DFT (PBE) predicts that In8Ga4PNSb10 (space group P3m1, No. 156) (remark: doubtful: it includes the strain energy of another functional's geometry) has a formation enthalpy of -0.01 eV per atom.

r²SCAN+D3(BJ) predicts that B2PN (space group P-4m2, No. 115) has a formation enthalpy of -0.36 eV per atom.

MACE-MPA-0+D3(BJ) (machine-learned potential) predicts that Hf2TiS3Se3 (space group P3m1, No. 156) has a formation enthalpy of -1.43 eV per atom.

MACE-MPA-0 (machine-learned potential) predicts that Ga4Al3InSb8 (space group P3m1, No. 156) has a formation enthalpy of -0.16 eV per atom.

PET-MAD-S 1.6 (machine-learned potential) gives BaSr2CdGe4Si (space group Cm, No. 8) a formation enthalpy of -0.48 eV per atom.

r2SCAN meta-GGA predicts that InGa2P2As (space group Cm, No. 8) has a formation enthalpy of -0.44 eV per atom.

revPBE gives IrPt3GeSi3 (space group Pm) (remark: doubtful: it includes the strain energy of another functional's geometry) a formation enthalpy of -0.61 eV per atom.

DFT (PBE) gives LuSc2TaO7 (space group C2221) (remark: doubtful: it includes the strain energy of another functional's geometry) a formation enthalpy of -3.29 eV per atom.

DFT (PBE) gives In6Sb3PAs2 (space group P3m1) a formation enthalpy of -0.14 eV per atom.

DFT (PBE) predicts that Ga2Al2SiGeO10 (space group P1, No. 1) has a formation enthalpy of -2.32 eV per atom.

DFT (PBE) predicts that GaAl2AsSb2 (space group P3m1) has a formation enthalpy of -0.24 eV per atom.

DFT (PBE) predicts that Zr2FeB2 (space group P4/mbm, No. 127) has a formation enthalpy of -0.61 eV per atom.

DFT (PBEsol) gives HgZnSeTe (space group R3m, No. 160) a formation enthalpy of -0.33 eV per atom.

r2SCAN meta-GGA predicts that HfS3 (space group P21/m) (remark: doubtful: it includes the strain energy of another functional's geometry) has a formation enthalpy of -1.39 eV per atom.

DFT (PBE) gives GaAlN2 (space group P3m1, No. 156) (remark: doubtful: it includes the strain energy of another functional's geometry) a formation enthalpy of -0.93 eV per atom.

DFT-LDA predicts that RuIr (space group R-3m, No. 166) (remark: doubtful: it includes the strain energy of another functional's geometry) has a formation enthalpy of 0.00 eV per atom.